r²SCAN+rVV10 shifted to the HSE06 gap run on SrCaI4 in No. 10 finished: onset of direct absorption at 1 per μm = 5.27 eV, calculated onset above band gap = 0.76 eV, onset of direct absorption at 10 per μm = 5.41 eV, direct absorption at 589 nm = 0.00 per μm, efficiency of an ideal solar cell 0.5 μm thick by direct absorption = 0.0 %
r2SCAN meta-GGA run on Fe3Rh4Al in No. 47 finished: unscreened plasma energy of free electrons = 4.48 eV, least unscreened plasma energy over polarisations = 3.89 eV, lowest plasmon = 15.14 eV, sunlight absorbed by an opaque piece = 43 %, daylight through a 10 nm film = 17 %, width of hyperbolic range = 0.00 eV
r2SCAN meta-GGA run on ScZrFeRh in No. 99 finished: energy of formation = -0.49 eV/atom
r²SCAN+rVV10 run on RbGdCdTe3 in No. 63 finished: calculated least direct gap = 1.83 eV, calculated band gap with spin-orbit coupling = 1.45 eV
r2SCAN meta-GGA run on Mg2HfFeRh4 in No. 123 finished: electrons per atom (filled shells, Hf 5d) = 3.0, band centre from the Fermi level (filled shells, Hf 5d) = -2.96 eV, electrons per atom (filled shells, Fe 3d) = 6.4, band centre from the Fermi level (filled shells, Fe 3d) = -3.72 eV, electrons per atom (filled shells, Rh 4d) = 8.6, band centre from the Fermi level (filled shells, Rh 4d) = -2.53 eV
r²SCAN shifted to the HSE06 gap run on Sr2Cu2HfSe5 in C2/m finished: calculated onset above band gap = 0.25 eV, onset of direct absorption at 10 per μm = 2.53 eV, direct absorption at 589 nm = 2.7 per μm, efficiency of an ideal solar cell 0.5 μm thick by direct absorption = 20.4 %
r2SCAN meta-GGA run on Sc3AgAl2 in No. 123 finished: bulk modulus = 83 GPa
r2SCAN meta-GGA run on Ac(CN2)F in No. 63 finished: volume = 14.5 Å³/atom
r2SCAN meta-GGA run on BiGaO4 in No. 65 finished: absorption of a small sphere in water (400 to 700 nm) = 6.0 μm²/μm³, absorption of a small sphere in water (700 to 1350 nm) = 2.3 μm²/μm³
r2SCAN meta-GGA run on Ti6RuGa3 in P21/m finished: mean Bader charge (Ti) = 0.96 e, mean Bader charge (Ru) = -1.98 e, mean Bader charge (Ga) = -1.26 e
r2SCAN meta-GGA run on Ti5Co6In in No. 65 finished: elastic constant (C11) = 294 GPa, elastic constant (C12) = 89.6 GPa, elastic constant (C13) = 101 GPa, elastic constant (C22) = 288 GPa, elastic constant (C23) = 103 GPa, elastic constant (C33) = 276 GPa
HSE06 hybrid DFT run on NaInGe2O6 in No. 15 finished: calculated band gap = 4.37 eV
r²SCAN+U run on Rb3Y3NpO8 in R-3m finished: energy of formation = -3.13 eV/atom
r2SCAN meta-GGA run on Gd3AlC in Pm-3m finished: mean Bader charge (Gd) = 1.39 e, mean Bader charge (Al) = -2.02 e, mean Bader charge (C) = -2.14 e
r2SCAN meta-GGA run on RbLiMnSe2 in I-4m2 finished: Neel temperature = 169 K, mean field temperature = 404 K, Curie Weiss temperature = -388 K, magnon bandwidth = 45 meV, fastest magnon speed = 20 km/s
r2SCAN meta-GGA run on CaRhTeO6 in No. 149 finished: electrons per atom (filled shells, Rh 4d) = 6.9, band centre from the valence band top (filled shells, Rh 4d) = -3.28 eV, electrons per atom (filled shells, Te 5s) = 0.7, band centre from the valence band top (filled shells, Te 5s) = -10.18 eV, electrons per atom (filled shells, Te 5p) = 1.2, band centre from the valence band top (filled shells, Te 5p) = -6.32 eV